Simulation summary

Task: estimate the HSE result for a neutral Ca vacancy (6-fold site) in Ca3Pd2 (space group P4/mbm) (30-atom cell, Ca-rich) (remark: doubtful: it includes the strain energy of another functional's geometry).
Answer: formation energy 2.4 eV

Q: What does PET-OMAD-S (machine-learned potential) give for a neutral Si vacancy (site 3 of 5) in Pt7PdGe3Si5 (space group Pm) (32-atom cell, from the pure elements)?
A: The formation energy is 1.7 eV.

Q: What does mBEEF give for the neutral v_F defect (site 2 of 2) in Ba2AuTe2F2 (space group P-4m2) (28-atom cell, from the pure elements) (remark: doubtful: it includes the strain energy of another functional's geometry)?
A: The formation energy is 5.0 eV.

Q: What does GGA-PBEsol give for a neutral Ag interstitial in SrAg7Zn5 (space group C2) (26-atom cell, from the pure elements) (remark: doubtful: the cell, or its vacuum, may be too small for this result)?
A: The formation energy is 1.7 eV.